## dried amorphous SiO2 surface with strained, exposed Si and a free OH density of 1.4 nm⁻², surface O atom (bonded to H and Si; donating an H bond to O; 0.8 Å below the adsorbate-free surface's top heavy atom) beside reacted HCOOH (split into CHO2 (on Si) and H (on O)), surface coverage 0.69 nm⁻²
r²SCAN on r²SCAN+rVV10 geometries results
remark: one small patch, and a learned potential made the glass; the surface is metastable, as it has a lower form; other products may be lower
Bader charge on O in the ground state: -1.49 e
QTAIM charge of O in the presence of the core hole, including the hole's charge: -0.85 e

## hydroxylated monoclinic HfO2(-111), with 2.3 terminal OH, 2.3 bridging OH and 2.3 H2O per nm², surface O atom (bonded to 3 Hf; 1.7 Å below the surface's top heavy atom; one of 6 alike)
r²SCAN on r²SCAN+rVV10 geometries results
Bader charge on O in the ground state: -1.34 e
QTAIM charge of O in the presence of the core hole, including the hole's charge: -0.81 e
full span of initial-state O 1s XPS shifts within the set of like atoms (highest − lowest): 0.24 eV

## α-Al2O3 [R-3c], Hg on Al's site, charge -1
r2SCAN meta-GGA results
average Bader charge of 3 O atoms 2.1 Å from the defect center: -1.51 e
average Bader charge of 3 O atoms 2.5 Å from the defect center: -1.62 e
average Bader charge of 3 Al atoms 2.9 Å from the defect center: 2.51 e
average Bader charge of 3 O atoms 3.0 Å from the defect center: -1.67 e
QTAIM charge of a single Al atom 3.0 Å away from the defect centre: 2.52 e
average Bader charge of 2 Al atoms 3.1 Å from the defect center: 2.51 e